We ran r2SCAN meta-GGA on hexagonal dinickel phosphide and found that its Fermi-level DOS projected onto Ni 3d orbitals (per eV per Ni atom) is 0.66 and its Fermi-level DOS projected onto P 3p orbitals (per eV per P atom) is 0.43.
We ran r2SCAN meta-GGA on BaPd2As2 (space group I4/mmm) and found that its Fermi-level DOS projected onto Ba 5d orbitals (per eV per Ba atom) is 0.28, its Fermi-level DOS projected onto Pd 4d orbitals (per eV per Pd atom) is 0.28, its Fermi-level DOS projected onto As 4s orbitals (per eV per As atom) is 0.040 and its Fermi-level DOS projected onto As 4p orbitals (per eV per As atom) is 0.48.
We ran r2SCAN meta-GGA on Ag2In4Sn (space group Cm, no. 8) and found that its Fermi-level DOS projected onto Ag 4d orbitals (per eV per Ag atom) is 0.049, its Fermi-level DOS projected onto In 5s orbitals (per eV per In atom) is 0.11, its Fermi-level DOS projected onto In 5p orbitals (per eV per In atom) is 0.40, its Fermi-level DOS projected onto Sn 5s orbitals (per eV per Sn atom) is 0.080 and its Fermi-level DOS projected onto Sn 5p orbitals (per eV per Sn atom) is 0.41.
We ran r2SCAN meta-GGA on La2MgS3 (space group P-3m1) and found that its Fermi-level DOS projected onto La 5d orbitals (per eV per La atom) is 0.58, its Fermi-level DOS projected onto La 4f orbitals (per eV per La atom) is 0.13 and its Fermi-level DOS projected onto S 3p orbitals (per eV per S atom) is 0.031.
We ran r2SCAN meta-GGA on V3Cr2Rh (space group P4/mmm) and found that its Fermi-level DOS projected onto V 3d orbitals (per eV per V atom) is 1.10, its Fermi-level DOS projected onto Cr 3d orbitals (per eV per Cr atom) is 0.33 and its Fermi-level DOS projected onto Rh 4d orbitals (per eV per Rh atom) is 0.63.
When SrLaPd4Si4 (space group P4/mmm) is calculated with r2SCAN meta-GGA, the Fermi-level DOS projected onto Sr 4d orbitals (per eV per Sr atom) is 0.60, the Fermi-level DOS projected onto La 5d orbitals (per eV per La atom) is 0.78, the Fermi-level DOS projected onto La 4f orbitals (per eV per La atom) is 0.076, the Fermi-level DOS projected onto Pd 4d orbitals (per eV per Pd atom) is 0.35 and the Fermi-level DOS projected onto Si 3p orbitals (per eV per Si atom) is 0.47.
We ran r2SCAN meta-GGA on Ni3Cu2Zn2 (space group C2/m, no. 12) and found that its Fermi-level DOS projected onto Ni 3d orbitals (per eV per Ni atom) is 1.01, its Fermi-level DOS projected onto Cu 3d orbitals (per eV per Cu atom) is 0.12 and its Fermi-level DOS projected onto Zn 3d orbitals (per eV per Zn atom) is 0.011.
We ran r2SCAN meta-GGA on Sc2NbC2 (space group R-3m, no. 166) and found that its Fermi-level DOS projected onto Sc 3d orbitals (per eV per Sc atom) is 0.53, its Fermi-level DOS projected onto Nb 4d orbitals (per eV per Nb atom) is 0.45 and its Fermi-level DOS projected onto C 2p orbitals (per eV per C atom) is 0.12.
We ran r2SCAN meta-GGA on TaV5W4 (space group P4/mmm, no. 123) and found that its Fermi-level DOS projected onto Ta 5d orbitals (per eV per Ta atom) is 0.86, its Fermi-level DOS projected onto V 3d orbitals (per eV per V atom) is 1.06 and its Fermi-level DOS projected onto W 5d orbitals (per eV per W atom) is 0.63.
We ran r2SCAN+rVV10 on AgTe (space group C2/m, no. 12) and found that its Fermi-level DOS projected onto Ag 4d orbitals (per eV per Ag atom) is 0.058, its Fermi-level DOS projected onto Te 5s orbitals (per eV per Te atom) is 0.015 and its Fermi-level DOS projected onto Te 5p orbitals (per eV per Te atom) is 0.45.
We ran r2SCAN meta-GGA on Pt9In2Bi (space group P4/mmm, no. 123) and found that its Fermi-level DOS projected onto Pt 5d orbitals (per eV per Pt atom) is 0.60, its Fermi-level DOS projected onto In 5s orbitals (per eV per In atom) is 0.060, its Fermi-level DOS projected onto In 5p orbitals (per eV per In atom) is 0.035, its Fermi-level DOS projected onto Bi 6s orbitals (per eV per Bi atom) is 0.002 and its Fermi-level DOS projected onto Bi 6p orbitals (per eV per Bi atom) is 0.060.
We ran r2SCAN meta-GGA on Pd6PtSn12 (space group R-3) and found that its Fermi-level DOS projected onto Pd 4d orbitals (per eV per Pd atom) is 0.16, its Fermi-level DOS projected onto Pt 5d orbitals (per eV per Pt atom) is 0.16, its Fermi-level DOS projected onto Sn 5s orbitals (per eV per Sn atom) is 0.075 and its Fermi-level DOS projected onto Sn 5p orbitals (per eV per Sn atom) is 0.39.
We ran r2SCAN meta-GGA on LaMgIrZn2 (space group Imm2, no. 44) and found that its Fermi-level DOS projected onto La 5d orbitals (per eV per La atom) is 0.62, its Fermi-level DOS projected onto La 4f orbitals (per eV per La atom) is 0.095, its Fermi-level DOS projected onto Ir 5d orbitals (per eV per Ir atom) is 0.33 and its Fermi-level DOS projected onto Zn 3d orbitals (per eV per Zn atom) is 0.008.
We ran r2SCAN meta-GGA on Ca3Mg3In2 (space group P-62m, no. 189) and found that its Fermi-level DOS projected onto Ca 3d orbitals (per eV per Ca atom) is 0.48, its Fermi-level DOS projected onto In 5s orbitals (per eV per In atom) is 0.031 and its Fermi-level DOS projected onto In 5p orbitals (per eV per In atom) is 0.65.
When IrGa5 (space group I4/mcm, no. 140) is calculated with r2SCAN meta-GGA, the Fermi-level DOS projected onto Ir 5d orbitals (per eV per Ir atom) is 0.21, the Fermi-level DOS projected onto Ga 4s orbitals (per eV per Ga atom) is 0.071 and the Fermi-level DOS projected onto Ga 4p orbitals (per eV per Ga atom) is 0.26.
We ran r2SCAN meta-GGA on YMgAl2 (space group P4/mmm, no. 123) and found that its Fermi-level DOS projected onto Y 4d orbitals (per eV per Y atom) is 0.53 and its Fermi-level DOS projected onto Al 3p orbitals (per eV per Al atom) is 0.23.
We ran r2SCAN meta-GGA on RhPt2Au (space group R-3m) and found that its Fermi-level DOS projected onto Rh 4d orbitals (per eV per Rh atom) is 1.52, its Fermi-level DOS projected onto Pt 5d orbitals (per eV per Pt atom) is 0.92 and its Fermi-level DOS projected onto Au 5d orbitals (per eV per Au atom) is 0.17.
When BaMgAs2 (space group Fmm2, no. 42) is calculated with r2SCAN+rVV10, the Fermi-level DOS projected onto Ba 5d orbitals (per eV per Ba atom) is 0.050, the Fermi-level DOS projected onto As 4s orbitals (per eV per As atom) is 0.001 and the Fermi-level DOS projected onto As 4p orbitals (per eV per As atom) is 0.041.
When YMg4Ag5 (space group P4/mmm, no. 123) is calculated with r2SCAN meta-GGA, the Fermi-level DOS projected onto Y 4d orbitals (per eV per Y atom) is 0.95 and the Fermi-level DOS projected onto Ag 4d orbitals (per eV per Ag atom) is 0.034.
When ScPdAuAl (space group F-43m, no. 216) is calculated with r2SCAN meta-GGA, the Fermi-level DOS projected onto Sc 3d orbitals (per eV per Sc atom) is 0.72, the Fermi-level DOS projected onto Pd 4d orbitals (per eV per Pd atom) is 0.25, the Fermi-level DOS projected onto Au 5d orbitals (per eV per Au atom) is 0.12 and the Fermi-level DOS projected onto Al 3p orbitals (per eV per Al atom) is 0.45.
When Mn4GeSiC2 (space group P-6m2, no. 187) is calculated with r2SCAN meta-GGA, the Fermi-level DOS projected onto Mn 3d orbitals (per eV per Mn atom) is 0.11, the Fermi-level DOS projected onto Ge 4s orbitals (per eV per Ge atom) is 0.004, the Fermi-level DOS projected onto Ge 4p orbitals (per eV per Ge atom) is 0.046, the Fermi-level DOS projected onto Si 3p orbitals (per eV per Si atom) is 0.040 and the Fermi-level DOS projected onto C 2p orbitals (per eV per C atom) is 0.021.
When Y2Co3Ga9 (space group Cmcm, no. 63) is calculated with r2SCAN meta-GGA, the Fermi-level DOS projected onto Y 4d orbitals (per eV per Y atom) is 0.47, the Fermi-level DOS projected onto Co 3d orbitals (per eV per Co atom) is 0.72, the Fermi-level DOS projected onto Ga 4s orbitals (per eV per Ga atom) is 0.022 and the Fermi-level DOS projected onto Ga 4p orbitals (per eV per Ga atom) is 0.16.
When CuNiCo4Se8 (space group F-43m, no. 216) is calculated with r2SCAN meta-GGA, the Fermi-level DOS projected onto Cu 3d orbitals (per eV per Cu atom) is 0.21, the Fermi-level DOS projected onto Ni 3d orbitals (per eV per Ni atom) is 1.32, the Fermi-level DOS projected onto Co 3d orbitals (per eV per Co atom) is 0.56 and the Fermi-level DOS projected onto Se 4p orbitals (per eV per Se atom) is 0.43.
We ran r2SCAN meta-GGA on Hf2Cr3Si4 (space group P21/c) and found that its Fermi-level DOS projected onto Hf 5d orbitals (per eV per Hf atom) is 0.34, its Fermi-level DOS projected onto Cr 3d orbitals (per eV per Cr atom) is 0.55 and its Fermi-level DOS projected onto Si 3p orbitals (per eV per Si atom) is 0.077.
When YRuPtGe2 (space group I-4m2) is calculated with r2SCAN meta-GGA, the Fermi-level DOS projected onto Y 4d orbitals (per eV per Y atom) is 0.59, the Fermi-level DOS projected onto Ru 4d orbitals (per eV per Ru atom) is 0.59, the Fermi-level DOS projected onto Pt 5d orbitals (per eV per Pt atom) is 0.19, the Fermi-level DOS projected onto Ge 4s orbitals (per eV per Ge atom) is 0.025 and the Fermi-level DOS projected onto Ge 4p orbitals (per eV per Ge atom) is 0.19.
When Rh2GaB2 (space group I4/mmm, no. 139) is calculated with r2SCAN meta-GGA, the Fermi-level DOS projected onto Rh 4d orbitals (per eV per Rh atom) is 0.46, the Fermi-level DOS projected onto Ga 4s orbitals (per eV per Ga atom) is 0.025, the Fermi-level DOS projected onto Ga 4p orbitals (per eV per Ga atom) is 0.28 and the Fermi-level DOS projected onto B 2p orbitals (per eV per B atom) is 0.11.
We ran r2SCAN meta-GGA on Ta2Ge (space group Pnma, no. 62) and found that its Fermi-level DOS projected onto Ta 5d orbitals (per eV per Ta atom) is 0.43, its Fermi-level DOS projected onto Ge 4s orbitals (per eV per Ge atom) is 0.008 and its Fermi-level DOS projected onto Ge 4p orbitals (per eV per Ge atom) is 0.067.
When Zr5Al11 (space group P4mm, no. 99) is calculated with r2SCAN meta-GGA, the Fermi-level DOS projected onto Zr 4d orbitals (per eV per Zr atom) is 0.63 and the Fermi-level DOS projected onto Al 3p orbitals (per eV per Al atom) is 0.12.
We ran r2SCAN meta-GGA on La2Pd12Si7 (space group P-3) and found that its Fermi-level DOS projected onto La 5d orbitals (per eV per La atom) is 0.65, its Fermi-level DOS projected onto La 4f orbitals (per eV per La atom) is 0.061, its Fermi-level DOS projected onto Pd 4d orbitals (per eV per Pd atom) is 0.19 and its Fermi-level DOS projected onto Si 3p orbitals (per eV per Si atom) is 0.35.
When La3RhGe (space group Pnma) is calculated with r2SCAN meta-GGA, the Fermi-level DOS projected onto La 5d orbitals (per eV per La atom) is 0.92, the Fermi-level DOS projected onto La 4f orbitals (per eV per La atom) is 0.092, the Fermi-level DOS projected onto Rh 4d orbitals (per eV per Rh atom) is 0.21, the Fermi-level DOS projected onto Ge 4s orbitals (per eV per Ge atom) is 0.021 and the Fermi-level DOS projected onto Ge 4p orbitals (per eV per Ge atom) is 0.35.
We ran r2SCAN meta-GGA on Ca8Ag2In (space group Cm, no. 8) and found that its Fermi-level DOS projected onto Ca 3d orbitals (per eV per Ca atom) is 0.70, its Fermi-level DOS projected onto Ag 4d orbitals (per eV per Ag atom) is 0.026, its Fermi-level DOS projected onto In 5s orbitals (per eV per In atom) is 0.015 and its Fermi-level DOS projected onto In 5p orbitals (per eV per In atom) is 0.68.
When Ta2S (space group Pbcm) is calculated with r2SCAN meta-GGA, the Fermi-level DOS projected onto Ta 5d orbitals (per eV per Ta atom) is 0.41 and the Fermi-level DOS projected onto S 3p orbitals (per eV per S atom) is 0.068.